Formula	Case	Method	Remark	Initial-state chemical shift of the O 1s binding energy from its mean in the defect-free film [eV]	Initial-state O 1s core-level binding energy shift relative to the same atom in the defect-free structure [eV]
amorphous In-Ga-Zn oxide (In:Ga:Zn = 1:4:1)	O atom (neighbours Ga at 1.84 Å (which has 4 O), Ga at 1.89 Å (4 O), Ga at 2.15 Å (3 O); 3.27 Å from the defect) at an O vacancy holding one H (charge -1; as H on metal; the missing O was bonded to 1 In and 2 Ga; nearest metals In at 1.7 Å, Ga at 1.9 Å, Ga at 1.9 Å, Ga at 3.2 Å and Ga at 3.6 Å)	r²SCAN	not checked against measurements; a learned potential made the glass; metals trap two of the electrons, and in HSE06 such forms are almost never as stable as charge +1; without the cell's charged background, about 0.2 eV higher per unit of positive charge; with the core hole its sign may differ	0.20	-0.53
amorphous In-Ga-O with In:Ga = 3:1	O atom (bonded to 3 In; 3.55 Å from the defect) at an O vacancy (charge 0; the missing O was bonded to 4 In; nearest metals In at 1.7 Å, In at 2.2 Å, In at 2.4 Å, In at 2.8 Å and In at 3.3 Å)	r²SCAN	not checked against measurements; a learned potential made the glass; it may ionize in a larger cell; with the core hole its sign may differ	0.25	0.22
amorphous In-Zn-O with In:Zn = 1:5	O atom (bonded to 1 In and 3 Zn; 3.15 Å from the defect) at interstitial H (charge -1; as H on metal; nearest metals Zn at 1.6 Å, Zn at 1.8 Å, Zn at 2.2 Å, Zn at 3.3 Å and Zn at 3.3 Å)	r²SCAN	not checked against measurements; a learned potential made the glass; usually not the lowest form at this charge; includes a lasting rearrangement of the glass; without the cell's charged background, about 0.2 eV higher per unit of positive charge; with the core hole its sign may differ	0.01	-0.02
amorphous In-Ga-Zn oxide (In:Ga:Zn = 2:1:2)	O atom (bonded to 2 In and 1 Zn; 3.06 Å from the defect) at an O vacancy holding two H (charge +2; as one H on metal and a hydroxyl; the missing O was bonded to 3 In and 1 Zn; nearest metals Zn at 1.9 Å, In at 2.1 Å, In at 2.2 Å, Ga at 3.7 Å and In at 3.8 Å)	r²SCAN	not checked against measurements; a learned potential made the glass; without the cell's charged background, about 0.2 eV higher per unit of positive charge; with the core hole its sign may differ	-0.22	0.08
amorphous Ga-Zn-O with Ga:Zn = 5:1	O atom (of a hydroxyl; neighbours Ga at 1.89 Å (which has 4 O), Ga at 1.90 Å (4 O); H at 0.991 Å; 0.99 Å from the defect) at interstitial H (charge +1; as a hydroxyl; nearest metals Ga at 2.4 Å, Ga at 2.5 Å, Ga at 2.7 Å, Ga at 3.1 Å and Ga at 3.4 Å)	r²SCAN	not checked against measurements; a learned potential made the glass; includes a lasting rearrangement of the glass; without the cell's charged background, about 0.2 eV higher per unit of positive charge; with the core hole its sign may differ	1.26	1.06
amorphous In-Ga-Zn oxide (In:Ga:Zn = 10:1:1)	O atom (bonded to 2 In and 2 Zn; 3.33 Å from the defect) at an O vacancy holding one H (charge +1; as H on metal; the missing O was bonded to 4 In; nearest metals In at 2.1 Å, In at 2.1 Å, In at 2.5 Å, In at 2.9 Å and Zn at 3.7 Å)	r²SCAN	not checked against measurements; a learned potential made the glass; without the cell's charged background, about 0.2 eV higher per unit of positive charge; with the core hole its sign may differ	0.03	0.05
amorphous In-Ga-O with In:Ga = 1:2	O atom (bonded to 1 In and 2 Ga; 3.01 Å from the defect) at an O vacancy (charge +2; the missing O was bonded to 1 In and 2 Ga; nearest metals Ga at 2.1 Å, Ga at 2.2 Å, In at 2.9 Å, In at 3.3 Å and Ga at 3.4 Å)	r²SCAN	not checked against measurements; a learned potential made the glass; without the cell's charged background, about 0.2 eV higher per unit of positive charge; with the core hole its sign may differ	-0.55	0.23
amorphous In-Zn-O with In:Zn = 2:1	O atom (bonded to 4 In; 3.13 Å from the defect) at an O vacancy holding one H (charge +1; as H on metal; the missing O was bonded to 3 In; nearest metals In at 1.7 Å, In at 2.0 Å, In at 3.3 Å, Zn at 3.5 Å and In at 3.6 Å)	r²SCAN	not checked against measurements; a learned potential made the glass; includes a lasting rearrangement of the glass; without the cell's charged background, about 0.2 eV higher per unit of positive charge; with the core hole its sign may differ	0.09	-0.11